Calculated properties

Pd2 Se3 (R$\bar{3}$m), at 3 GPa
functional: optB88-vdW
density of states within about 0.2 eV of the Fermi energy: 0.528 states/eV per atom

Al1 Cr1 Hf1 Ru1 (F$\bar{4}$3m)
functional: DFT-r2SCAN
calculated band gap: 0.26 eV

F8 Na2 U1 (I4/mmm), +3.6% (001) biaxial strain
functional: DD-r2SCANH
calculated band gap: 8.41 eV

Al1 Cu1 Ir1 Ni1 (Pmmm)
functional: DFT-r2SCAN
remark: doubtful
a: 3.444 angstrom

C12H24MnN6O2S4 (P21/c), at 2 GPa
functional: r2SCAN+D3(BJ)
calculated band gap: 2.61 eV

Ca1 Cu2 O2 (I4$_1$/amd)
functional: optB88-vdW
hole conductivity effective mass (directional harmonic mean): 0.551 m₀

GeSiO4 (Cmmm), on the lattice of SnSiO4
functional: MACE-MPA-0 (machine-learned potential)
bulk modulus B$_0$: 103 GPa

B4 Hf2 Nb1 (Immm)
functional: DFT (LDA)
density of states within about 0.2 eV of the Fermi energy: 0.355 states/eV per atom